Simulation summary

| formula | space group | case | lab value | functional | remark | result |
|---|---|---|---|---|---|---|
| α-V2O5 | Pmmn | (010) surface, 17.5 Å film | V2O5 (Pmmn): electron affinity 6.46 eV | LDA | - | electron affinity χ 6.05 eV |
| ScGaN2 | Pmn21 | - | - | PET-OMAD-S+D3(BJ) (machine-learned potential) | - | average volume per atom 12.3 Å3/atom |
| ruthenium diboride | Pmmn | neutral B self-interstitial, supercell size: 24 atoms | - | PBEsol | - | electronic density of states near the Fermi level (within about 0.4 eV) 0.276 states/eV per atom |
| CaI$_8$Pb$_3$ | P$\bar{3}$m1 | - | - | PBE+D3(BJ) | doubtful | hole effective mass m$_h$* harmonically averaged over directions 0.864 m0 |